Sc3As2S, film with its surfaces parallel to the (10-10) planes, about 10 Å thick ({211} on the underlying cubic axes), with Bi for the outermost Sc by r²SCAN (remark: doubtful) → workfunction 4.26 eV